Calculated properties

KHF<sub>2</sub> [I4/mcm, no. 140] ((110) plane strained biaxially by +1.2%) was studied in LDA, where its a-axis length equals 5.474 Å, its lattice parameter c equals 6.585 Å, its calculated density equals 2.630 g/cm^3, its mean NN distance equals 1.521 Å, its shortest K–neighbor distance in the first coordination shell equals 2.653 Å and its longest K bond length in the first coordination shell equals 2.670 Å. As measured, unstrained KHF2 (tetragonal, I4/mcm) has a = 5.67, c = 6.81 Å and a density of 2.37 g/cm³ (298 K).

ScVZn<sub>2</sub> [P4/mmm, no. 123] (spin-paired calculation) was studied in PBEsol, where its a-axis length equals 3.099 Å, its lattice parameter c equals 6.398 Å, its calculated density equals 6.124 g/cm^3 and its mean NN distance equals 2.669 Å.

CuNiSe<sub>2</sub> [P3m1, no. 156] ((0001) plane strained biaxially by +2%) was studied in r2SCAN, where its a-axis length equals 3.883 Å, its lattice parameter c equals 17.31 Å, its calculated density equals 6.178 g/cm^3, its mean NN distance equals 2.346 Å, its shortest Ni–neighbor distance in the first coordination shell equals 2.308 Å and its longest Ni bond length in the first coordination shell equals 2.666 Å.

Within PBE, TaNbCN [R3m] is found to have an a-axis length of 3.154 Å, a lattice parameter c of 15.51 Å, a calculated density of 11.19 g/cm^3 and a mean NN distance of 2.196 Å.

PdNi<sub>3</sub> [Cmmm, no. 65] ((100) plane strained biaxially by -1.2%) was studied in PBEsol, where its a-axis length equals 5.121 Å, its b-axis length equals 7.014 Å, its lattice parameter c equals 2.542 Å, its calculated density equals 10.28 g/cm^3, its mean NN distance equals 2.516 Å and its shortest Pd–neighbor distance in the first coordination shell equals 2.516 Å.

CoCuSi<sub>2</sub> [Pmc2<sub>1</sub>, no. 26] ((001) plane strained biaxially by +0.75%) was studied in PBEsol, where its a-axis length equals 3.348 Å, its b-axis length equals 5.699 Å, its lattice parameter c equals 5.150 Å, its calculated density equals 6.038 g/cm^3, its mean NN distance equals 2.281 Å and its shortest Co–neighbor distance in the first coordination shell equals 2.245 Å.

Cd2SbTaAs4 [Pmm2] was studied in r2SCAN, where its a-axis length equals 4.241 Å, its b-axis length equals 8.910 Å, its lattice parameter c equals 6.006 Å, its calculated density equals 6.053 g/cm^3 and its mean NN distance equals 2.562 Å.

Within LDA, Hf<sub>2</sub>ZrTiN<sub>4</sub> [Cm, no. 8] ((001) plane strained biaxially by +1.5%) is found to have an a-axis length of 10.51 Å, a b-axis length of 3.174 Å, a lattice parameter c of 5.362 Å, a calculated density of 10.40 g/cm^3, a mean NN distance of 2.183 Å and a shortest Hf–neighbor distance in the first coordination shell of 2.184 Å.